transition-state theory on rev-vdW-DF2//r2SCAN+rVV10 run on amorphous HfO2 with 6.7 OH per nm², carrying the product of O-H* + Ru(C6H6)(chd) → O-Ru(C6H6)(chd·H)*, H2 adsorbed, 1.19 nm² cell (remark: not checked against measurements; one patch of a glass that a learned potential made) finished: Ea(molecular desorption, 250 °C) in the Arrhenius rate law = 0.04 eV, log10 of the rate coefficient for molecular desorption in s⁻¹ at 150 °C = 12.3, log10 of the rate coefficient for molecular desorption in s⁻¹ at 250 °C = 12.4, log10 of the rate coefficient for molecular desorption in s⁻¹ at 350 °C = 12.5, log10 of the rate coefficient for molecular desorption in s⁻¹ at 450 °C = 12.5
transition-state theory on optB88-vdW//r2SCAN+rVV10 run on bare W(110) surface, triisobutylaluminium adsorbed on a full inhibitor layer of (dimethylamino)trimethylsilane (bound by SiMe3(NMe2) → SiC5H14N* + ½ H2; 2.0 per nm²), less one molecule per cell,, simulation cell cross-section 1.48 nm² (remark: not checked against measurements; with estimated vibrations) finished: Ea(molecular desorption, 250 °C) in the Arrhenius rate law = 1.97 eV, log10 of the rate coefficient for molecular desorption in s⁻¹ at 150 °C = -2.7, log10 of the rate coefficient for molecular desorption in s⁻¹ at 250 °C = 1.8, log10 of the rate coefficient for molecular desorption in s⁻¹ at 350 °C = 4.8
transition-state theory on rev-vdW-DF2//r2SCAN+rVV10 run on TiN(111) fully covered by NH groups sitting where the next N atoms would be, (cyclopentadienyl)tris(dimethylamido)hafnium adsorbed, simulation cell cross-section 0.93 nm² (remark: not checked against measurements) finished: Ea(molecular desorption, 250 °C) in the Arrhenius rate law = 0.68 eV, log10 of the rate coefficient for molecular desorption in s⁻¹ at 150 °C = 11.1, log10 of the rate coefficient for molecular desorption in s⁻¹ at 250 °C = 12.7
transition-state theory on r2SCAN+rVV10 run on amorphous SiO2 with 4.1 OH per nm², HfCl4 adsorbed on a full inhibitor layer of (dimethylamino)dimethyl(3,3,3-trifluoropropyl)silane (bound by SiMe2(C2H4CF3)(NMe2) + H* → SiC5H10F3* + C2H7N; 2.1 per nm²), less one molecule per cell,, 1.45 nm² cell (remark: not checked against measurements; one patch of a glass that a learned potential made; the slab has a lower form; with estimated vibrations) finished: Ea(molecular desorption, 250 °C) in the Arrhenius rate law = 0.93 eV, log10 of the desorption prefactor of the molecularly adsorbed species in s⁻¹ at 250 °C = 17.8, log10 of the rate coefficient for molecular desorption in s⁻¹ at 150 °C = 6.7, log10 of the rate coefficient for molecular desorption in s⁻¹ at 250 °C = 8.8, log10 of the rate coefficient for molecular desorption in s⁻¹ at 350 °C = 10.3
transition-state theory on r2SCAN+rVV10 run on OH-terminated amorphous Ta2O5 (4.7 OH nm⁻²), (1,3-cyclohexadiene)(p-cymene)ruthenium adsorbed, simulation cell cross-section 1.27 nm² (remark: not checked against measurements; one patch of a glass that a learned potential made; the slab has a lower form) finished: Ea(molecular desorption, 250 °C) in the Arrhenius rate law = 1.37 eV, log10 of the desorption prefactor of the molecularly adsorbed species in s⁻¹ at 250 °C = 19.1, log10 of the rate coefficient for molecular desorption in s⁻¹ at 150 °C = 2.7, log10 of the rate coefficient for molecular desorption in s⁻¹ at 250 °C = 5.9, log10 of the rate coefficient for molecular desorption in s⁻¹ at 350 °C = 8.0, log10 of the rate coefficient for molecular desorption in s⁻¹ at 450 °C = 9.5
transition-state theory on r2SCAN+rVV10 run on bare Ru(0001) surface, tricarbonyl(trimethylenemethane)ruthenium adsorbed on a full inhibitor layer of acetone (bound by acetone → C3H5O* + ½ H2; 4.4 per nm²), less one molecule per cell,, simulation cell cross-section 1.57 nm² (remark: not checked against measurements; it binds more strongly between the inhibitors; with estimated vibrations) finished: Ea(molecular desorption, 250 °C) in the Arrhenius rate law = 0.57 eV, log10 of the desorption prefactor of the molecularly adsorbed species in s⁻¹ at 250 °C = 17.6, log10 of the rate coefficient for molecular desorption in s⁻¹ at 150 °C = 10.8, log10 of the rate coefficient for molecular desorption in s⁻¹ at 250 °C = 12.1, log10 of the rate coefficient for molecular desorption in s⁻¹ at 350 °C = 13.0
transition-state theory on r2SCAN+rVV10 run on bare Mo(110) surface, triisobutylaluminium adsorbed on a full inhibitor layer of aniline (bound by aniline → C6H6N* + ½ H2; 2.6 per nm²), less one molecule per cell,, simulation cell cross-section 1.54 nm² (remark: not checked against measurements; with estimated vibrations) finished: Ea(molecular desorption, 250 °C) in the Arrhenius rate law = 1.78 eV, log10 of the desorption prefactor of the molecularly adsorbed species in s⁻¹ at 250 °C = 19.4, log10 of the rate coefficient for molecular desorption in s⁻¹ at 150 °C = -1.8, log10 of the rate coefficient for molecular desorption in s⁻¹ at 250 °C = 2.3, log10 of the rate coefficient for molecular desorption in s⁻¹ at 350 °C = 5.0
transition-state theory on r2SCAN+rVV10 run on bare Cu(111) surface, dimethylbis(methylcyclopentadienyl)hafnium adsorbed, simulation cell cross-section 1.48 nm² finished: Ea(molecular desorption, 250 °C) in the Arrhenius rate law = 1.09 eV, log10 of the desorption prefactor of the molecularly adsorbed species in s⁻¹ at 250 °C = 17.0, log10 of the rate coefficient for molecular desorption in s⁻¹ at 150 °C = 4.0, log10 of the rate coefficient for molecular desorption in s⁻¹ at 250 °C = 6.5, log10 of the rate coefficient for molecular desorption in s⁻¹ at 350 °C = 8.2, log10 of the rate coefficient for molecular desorption in s⁻¹ at 450 °C = 9.3
transition-state theory on optB88-vdW//r2SCAN+rVV10 run on amorphous Al2O3 with 7.2 OH per nm², MoCl5 adsorbed on a full inhibitor layer of pinacolborane (bound by HBpin + H* → BC6H12O2* + H2; 2.7 per nm²), less one molecule per cell,, 1.11 nm² cell (remark: not checked against measurements; one patch of a glass that a learned potential made; the slab has a lower form; with estimated vibrations) finished: Ea(molecular desorption, 400 °C) in the Arrhenius rate law = 1.35 eV, log10 of the rate coefficient for molecular desorption in s⁻¹ at 250 °C = 6.0, log10 of the rate coefficient for molecular desorption in s⁻¹ at 400 °C = 8.9, log10 of the rate coefficient for molecular desorption in s⁻¹ at 550 °C = 10.7